Simulation summary

HSE06 hybrid DFT gives Rh on Si's site in 3C-SiC (space group F-43m) (charge +1) (remark: from a small supercell, whose images affect the defect strongly) a distance from Rh to C (the 4 nearest C) of 1.96 Å and a stretching force constant between Rh and C (the 4 nearest C) of 10.4 eV/Å².